DFT results

ordered Cs2TeSe1.5S0.5 (11-2) surface in #1 by r2SCAN+rVV10 → γ_surf 0.3 J/m^2
AlCo2Rh3S8 (01-12) surface in #160 by r2SCAN+rVV10 → γ_surf 1.0 J/m^2
Sr2AgCd2V3O12 in I41/acd, (101) surface by r²SCAN (remark: may be polar) → γ_surf 0.9 J/m^2
Cs8Te in I4/m, (100) surface by r²SCAN (remark: perhaps lowered by a distortion) → γ_surf 0.1 J/m^2
CaO2 (511) surface in #205 by r²SCAN (remark: may be polar) → γ_surf 0.9 J/m^2
MgTiB4 in P6/mmm, (0001) surface by r²SCAN → γ_surf 1.9 J/m^2
C4LaY2 (110) surface in #12 by r2SCAN+rVV10 → γ_surf 1.2 J/m^2
YRhTe in F-43m, (100) surface by r2SCAN+rVV10 → γ_surf 1.3 J/m^2
B16Dy3Ni4Zr (211) surface in #119, spin-unpolarized by r²SCAN → γ_surf 2.3 J/m^2
F9Fe2 (01-12) surface in #155 by r2SCAN+U (remark: may be polar) → γ_surf 0.3 J/m^2
ordered TlGa0.5Al0.5Te2 (110) surface in #121 by r2SCAN+rVV10 (remark: may be polar) → γ_surf 0.6 J/m^2
Mg2ZnGa in I4/mcm, (001) surface by r²SCAN → γ_surf 0.8 J/m^2